Simulation summary

Calculations on Y₂BaSe₃ [P3̄m1, #164] (P3m1 order with 33% unlike pairs) with TM yield a DOS near EF (about ±0.4 eV) of 0.446 states/eV per atom. With PBEsol, we obtain for Ni₉CoFeMn [P4mm, #99] an average volume per atom of 11 Å3/atom. With PBEsol, we obtain for ZnMn₃La₂Si₄ [P4̄m2, #115] a computed bandgap of 0.0 eV. With r²SCAN+D3(BJ), we obtain for monoclinic benzene (C6H6) [P21/c] (at 2 GPa) (remark: doubtful) a hole eff. mass (directional harmonic avg.) of 1.987 m0. With PBEsol, we obtain for Ti3Co5Al4 [Pmm2] a cell parameter a of 2.859 Å, a lattice constant b of 4.070 Å, a c of 13.07 Å, a density ρ of 5.961 g/cc, an average distance from each atom to its closest neighbor of 2.478 Å and a distance from aluminum to the closest atom in its first coordination shell of 2.444 Å. With PBEsol, we obtain for InNiAu₂ [I4/mmm, #139] a B0 of 155 GPa. With PET-MAD-S 1.6 (machine-learned potential), we obtain for Ta4AuC2Sb [P-6m2] a G_VRH of 64.46 GPa, a polycrystalline Young's modulus (Hill) of 173.8 GPa, a c11 of 269.4 GPa, a c12 of 128.9 GPa, a c13 of 156.1 GPa and a c33 of 304.0 GPa. With AM05, we obtain for PbAgI₃ [Cmcm, #63] a computed direct gap Eg,dir of 1.810 eV. With PBEsol, we obtain for V₂SnBaO₈ [P3̄m1, #164] (remark: doubtful) an effective mass of electrons of 3.17 m0. With r2SCAN, we obtain for ZnCuNiY [R3m, #160] (-1% uniaxial strain along [11-20]) a mean transverse normal strain of 0.352 %. Calculations on Mg₂BeSSe₂ [Imm2, #44] with PBEsol yield a formation enthalpy of -1.1 eV atom⁻¹. With B1WC, we obtain for GaInCu₂Te₄ [Amm2, #38] (remark: doubtful: it includes the strain energy of another functional's geometry) an energy difference ΔE with respect to the I4̄2m ordered configuration of 9.069 meV/atom. Calculations on SnGeSTe [Pm] (+1.5% uniaxial strain along [010]) with TPSS yield a hole eff. mass (directional harmonic avg.) of 0.253 m0. With HSE06, we obtain for PbLa₂CaO₆ [R3̄, #148] a lowest photon energy hν with α ≥ 10 μm⁻¹ of 4.901 eV, an optical reflectivity at a wavelength of 589 nm of 11.06 %, an optical constant n at 589 nm of 1.997, an extinction coefficient κ (λ = 589 nm) of 0.000, an optical constant n at 193 nm of 2.218 and an extinction coefficient κ (λ = 193 nm) of 0.234. Calculations on In₂BN₃ [P3m1, #156] with r²SCAN0 yield a computed direct gap Eg,dir of 2.130 eV. Calculations on CdFr₄P₂ [R3̄m, #166] with r2SCAN yield an average volume per atom of 48 Å3/atom.